| Crystal | Symmetry | Case | Functional | Remark | Result |
|---|---|---|---|---|---|
| MgO | Fm-3m | Al on Mg's site next to interstitial H, charge +1, spin 1/2, about Cs symmetry, nucleus: Mg with 1 H at 1.91 Å and 6 O at 2.08 to 2.18 Å, 1.91 Å from the atom with the most spin | DD-PBE0 on HSE06 geometries | this charge is never the stable one | ²⁵Mg quadrupolar coupling constant CQ -0.55 MHz; net unpaired spin inside the atomic Voronoi polyhedron -0.004 electrons |
| bixbyite indium sesquioxide | Ia3̄ | Mg–Mg complex (Mg_In–Mg_In), charge -1, spin 1/2, on the In site with 6 O at a mean 2.18 Å and the In site with 6 O at a mean 2.19 Å, about C1 symmetry, nucleus: Mg with 6 O at 2.10 to 2.18 Å, part of the defect, 2.1 Å from the atom with the most spin | DD-PBE0 on HSE06 geometries | this charge is never the stable one; the sign means little, as η is near 1 | ²⁵Mg quadrupolar coupling constant CQ 4.31 MHz |
| gallium(III) nitride (GaN) | - | In–Mg complex (In_Ga–Mg_Ga), charge 0, spin 1/2, about C1 symmetry, nucleus: Mg with 4 N at 2.03 to 2.05 Å, part of the defect, 2.05 Å from the atom with the most spin | PBEsol on HSE06 geometries | may not be the lowest state of this charge; the cell is far too small for this state; not a gapped ground state in this method; sensitive to the k-mesh | ²⁵Mg quadrupolar coupling constant CQ 2.07 MHz; net unpaired spin inside the atomic Voronoi polyhedron 0.002 electrons |
| HfZrO4 | Pc | Mg on Hf's site next to Si on Hf's site, polar orthorhombic phase, Hf and Zr in alternate (001) planes, charge -1, spin 1/2, about C1 symmetry, nucleus: Mg with 6 O at 2.02 to 2.42 Å, part of the defect, 5.24 Å from the atom with the most spin | r²SCAN on HSE06 geometries | this charge is never the stable one | ²⁵Mg quadrupolar coupling constant CQ 5.32 MHz; net unpaired spin inside the atomic Voronoi polyhedron 0.000 electrons |